| Formula | Symmetry | System | Theory | Minimum Ge–Ge separation [Å] |
|---|---|---|---|---|
| triclinic Al12GeP7As2Sb2 | P1 | distant pair | r²SCAN | 6.814 |